compound & case & theory & remark & result \\
\hline
amorphous In-Zn-O with In:Zn = 1:3 & Zn atom (bonded to 4 O; 3.13 Å from the defect) at an O vacancy holding one H (charge +1; as H on metal; the missing O was bonded to 2 In and 2 Zn; nearest metals Zn at 1.9 Å, Zn at 2.2 Å, In at 2.4 Å, In at 2.4 Å and Zn at 3.1 Å) & DFT (r2SCAN) & such values missed their lab check; a learned potential made the glass & quadrupole coupling C_Q of ⁶⁷Zn -19.2 MHz; field-gradient asymmetry η 0.79 \\
amorphous Ga-Zn-O with Ga:Zn = 2:1 & Zn atom (bonded to 4 O; 3.96 Å from the defect) at an O vacancy (charge 0; the missing O was bonded to 3 Ga; nearest metals Ga at 1.4 Å, Ga at 1.9 Å, Ga at 2.7 Å, Zn at 3.2 Å and Ga at 3.5 Å) & LAK on r2SCAN geometries & such values missed their lab check; a learned potential made the glass; the sign means little, as η is near 1 & quadrupole coupling C_Q of ⁶⁷Zn -16.9 MHz \\
alpha-quartz silica & nearest-neighbor Li_i–Hf_Si pair, charge 0, spin 1/2, about C2 symmetry, nucleus: O with 1 Si at 1.60 Å and 1 Hf at 1.94 Å, 1.94 Å from the atom with the most spin, mean of 2 alike & PBEsol on HSE06 geometries & this charge is never the stable one & isotropic ¹⁷O hyperfine coupling a -13.6 MHz; axial ¹⁷O hyperfine coupling b (A∥ = a + 2b) -1.02 MHz; quadrupole coupling eQVzz/h of ¹⁷O -2.38 MHz; net spin on the atom (in its Voronoi cell) 0.041 electrons \\
H-doped Σ9 (114)[1-10] symmetric tilt grain boundary in fcc Ir & interstitial, 3.19 solute atoms per nm² & PBEsol+SOC + Landauer transport & the same calculation in r2SCAN missed its lab check on pure metals' clean boundaries; a lower structure may exist; may not be converged & specific resistance added to the clean boundary's -0.047 fΩ m²; specific resistance 0.537 fΩ m²; mean electron reflection probability 51.1 %; Landauer conductance per area 0.9517 ×10¹⁵ S/m² \\
amorphous In-Ga-O with In:Ga = 1:2 & In atom (bonded to 4 O and 1 H; to 5 O without the defect; 2.26 Å from the defect) at an O vacancy holding one H (charge +1; as H on metal; the missing O was bonded to 1 In and 3 Ga; nearest metals Ga at 1.9 Å, Ga at 1.9 Å, Ga at 2.2 Å, In at 2.3 Å and Ga at 3.4 Å) & DFT (r2SCAN) & not checked against measurements; a learned potential made the glass; without the cell's charged background, about 0.2 eV higher per unit of positive charge; with the core hole its sign may differ & initial-state In 1s binding-energy shift (relative to its element's mean in the defect-free film) 0.61 eV; initial-state In 1s binding-energy shift (relative to the same atom without the defect) 0.47 eV \\
gas-phase abstraction Pt(MeCp)(CH3)3 + Br → Pt(cyclo[C(CH2)CHCHCHCH])(CH3)3 + HBr & - & transition-state theory with Eckart tunneling on ωB97M-V//ωB97X-D3(BJ) & not checked against measurements & log10 of the rate constant in cm³ molecule⁻¹ s⁻¹ (100 °C, high-pressure limit) -15.8; log10 of the rate constant in cm³ molecule⁻¹ s⁻¹ (200 °C, high-pressure limit) -15.1; log10 of the rate constant in cm³ molecule⁻¹ s⁻¹ (300 °C, high-pressure limit) -14.6; log10 of the rate constant in cm³ molecule⁻¹ s⁻¹ (400 °C, high-pressure limit) -14.2 \\
magnesium oxide & nearest-neighbor Ti_Mg–Sc_Mg pair, charge 0, spin 3/2, about C2v symmetry, nucleus: Ti with 6 O at 2.17 to 2.23 Å, part of the defect and with the most spin & r2SCAN on HSE06 geometries & not checked against measurements; the sign means little, as η is near 1 & quadrupole coupling eQVzz/h of ⁴⁷Ti -12.7 MHz \\
bare (110) surface of RuO2 & ordered monolayer of the sulfonic acid C8H18O3S (R-SO3H → RSO3* + H*, R = octyl, H* on a surface anion), 3.4 molecules per nm², 2 per cell & rev-vdW-DF2 & r2SCAN+rVV10's magnetism here may be an artefact; without spin, though the layer may be magnetic & number of gauche bonds in the tails 0 per cell; mean number of bonds to the surface 1.5 per molecule; mean bond length from the molecule's O to the surface's Ru 2.08 Å \\
GaSe multilayer of 4 layers stacked AbbA-CaaC-BccB-CbbC & sites lettered from the bottom, anions in capitals & rev-vdW-DF2 & not checked against measurements & valence band maximum relative to the vacuum above -5.415 eV; conduction band minimum relative to the vacuum above -4.384 eV \\
elementary step SiI3OCH(CH3)2* → CH3CH(CH3)O* + SiI3* on Ti5Si3(0001) with mixed Si/Ti termination & - & r2SCAN+rVV10//rev-vdW-DF2 & not checked against measurements; run without spin, with rev-vdW-DF2's change with spin added; the program warned about an electronic state; an adsorbate has partly split & reaction energy (each species adsorbed separately) -2.23 eV \\
lone cadmium adatom on suspended monolayer 1H-MoSe2 with one Mo and three of its coordinating Se atoms missing, cut from the upper surface & - & rev-vdW-DF2 on r2SCAN+rVV10 geometries & not checked against measurements; leaving the opening costs more & barrier to pass through the sheet from where it lands (from above) 0.37 eV; barrier to pass through the sheet from where it lands (from below) 0.24 eV \\
a shorted capacitor of polar (Pca21) Hf0.5Zr0.5O2 (001) between O-ended RuO2(100) electrodes & 8 cation planes thick, ordered alloy, rutile RuO2 strained to fit the film, abrupt single-domain model, polarization counted from cubic fluorite, with 1/2 N added for each outermost cation at its top interface, at the top electrode & r2SCAN+rVV10 & this method missed its lab check; sensitive to spin; includes any change in the interface's bonding & change in the electron barrier on polarization switching (pointing away from the electrode minus toward it) 0.05 eV; effective screening length 0.005 Å \\
amorphous In-Ga-Zn-O (In:Ga:Zn = 1:2:1) & In atom (bonded to 6 O; 3.34 Å from the defect) at interstitial H (charge -1; as H on metal; nearest metals Zn at 1.6 Å, Zn at 1.8 Å, Zn at 2.9 Å, In at 3.3 Å and Ga at 3.5 Å) & LAK on r2SCAN geometries & such values missed their lab check, which had only other elements; a learned potential made the glass; usually not the lowest form at this charge; includes a lasting rearrangement of the glass & quadrupole coupling C_Q of ¹¹⁵In -276 MHz \\
aqueous-phase deprotonation step [WO2(H3SiO4)2(H2O)2] → [WO2(H3SiO4)2(OH)]⁻ + H2O + H⁺ & ligand, in any protonation state: silicate & LC-ωPBE-D3(BJ)/SMD//B3LYP-D4 with no outer waters and a literature proton hydration energy & the same calculation in ωB97M-V/SMD missed its lab check; the method's mean absolute error on like measurements is 4.1 log units & pKa at 25 °C 2.8 \\
zinc blende Si0.5Ge0.5 & interstitial vanadium atom, an ordered alloy, charge 0, spin 1/2, about C3v symmetry, nucleus: Si with 4 Ge at 2.40 Å, 9.93 Å from the atom with the most spin, mean of 3 alike & hybrid DFT (HSE06) & the ground state is unsure & net spin on the atom (in its Voronoi cell) -0.001 electrons; net s spin on the atom (in its PAW sphere) -0.001 electrons \\
amorphous Ga-Zn oxide (Ga:Zn = 5:1) & O atom (bonded to 2 Ga and 2 Zn; 2.61 Å from the defect) at an O vacancy holding one H (charge -1; as H on metal; the missing O was bonded to 2 Ga and 2 Zn; nearest metals Zn at 1.6 Å, Ga at 1.8 Å, Ga at 2.1 Å, Zn at 2.2 Å and Ga at 3.2 Å) & DFT (r2SCAN) & such values missed their lab check; a learned potential made the glass; metals trap two of the electrons & quadrupole coupling C_Q of ¹⁷O 3.69 MHz; field-gradient asymmetry η 0.87 \\